Compound, Space group, System, Functional, Remark, Defect formation enthalpy ΔH_f [eV]
VW4Si10, #69, "neutral missing W atom (Va(W)) (site 2 of 2), 45-atom cell, from the pure elements", r2SCAN, -, 3.76
ZrRuSi, Cc, "neutral Si vacancy (next to 6 Ru and 3 Zr), 36-atom cell, from the pure elements", PET-OMat-S (machine-learned potential), -, 3.27
Zr4GaSb, P4/mcc, "neutral Sb vacancy, 24-atom cell, from the pure elements", HSE06, doubtful: it includes the strain energy of another functional's geometry, 2.63
GeSi2, #69, "neutral missing Si atom (v(Si)) (site 3 of 3), 60-atom cell, Si-rich", PBEsol, -, 2.94